{"compound": "AlInP2", "space_group": "P-4m2, No. 115", "system": "Zr_In defect", "method": "hybrid DFT (HSE06)", "r_min(Zr–P), charge state q = +1 [Å]": 2.53, "off-centre displacement of the Zr atom at charge +1 [Å]": 0.02, "r_min(Zr–P), charge state q = -1 [Å]": 2.54, "off-centre displacement of the Zr atom at charge -1 [Å]": 0.01}